Within DFT-PBE, Ba3DyFeS6 in R-3c is found to have a cell volume per atom of 25 Å^3/atom.